DFT results

At the G0W0 with spin-orbit coupling level, BiAs₂Te₃I₃ in P31m shows a calculated band gap of 1.00 eV.

At the r2SCAN level, CdCu₂S₂ in C222 shows a net magnetic moment of 0.00 μB per atom.

At the r2SCAN level, Mn₂ZnO₃ in I4̄m2 shows a formation energy of -1.81 eV per atom.

At the r2SCAN+rVV10 level, indium monochloride (InCl) in P4/nmm shows a density of 4.39 g/cm³ and a cohesive energy of 2.96 eV/atom. As measured, InCl (P213) has a density of 4.2 g/cm³ and a cohesive energy of 2.95 eV per atom.

According to r2SCAN+U, TiMnO₂F₂ in Pmmm has a density of 4.09 g/cm³ and an energy above competing phases of 101 meV/atom.

According to r2SCAN+U, ReNiCs₂O₆ in P1̄ (remark: the magnetic order is undecided) has a largest atomic moment of 0.85 μB, a magnetisation of 0.06 T and a lead of parallel spins over the best other order of 0.0 meV per magnetic atom.

According to r2SCAN+rVV10, BeMgS₂ in P3m1 has a volume of 16.7 Å³ per atom.

At the r2SCAN+U+rVV10 level, Co₂TeO₆ in P2₁/c shows a formation energy of -1.09 eV per atom.